CHNC(CH3)NC adsorbed on Ni(111) / rev-vdW-DF2 / minimum bond length from adsorbed-species carbon to surface nickel 1.85 Å / minimum bond length from adsorbed-species nitrogen to surface nickel 1.88 Å / r_max(C–N), adsorbate-internal bonds 1.36 Å / adsorbate C–C bond length 1.49 Å
Al/Ni-terminated NiAl(110) with adsorbed CH3N(CH3)CH2C(CH3)O / rev-vdW-DF2 / minimum bond length from adsorbed-species carbon to surface nickel 1.97 Å / minimum bond length from adsorbed-species oxygen to surface aluminum 1.94 Å / minimum bond length from adsorbed-species nitrogen to surface aluminum 2.18 Å / r_max(C–C), adsorbate-internal bonds 1.53 Å / C-O bond length of the adsorbed species 1.49 Å / r_max(C–N), adsorbate-internal bonds 1.50 Å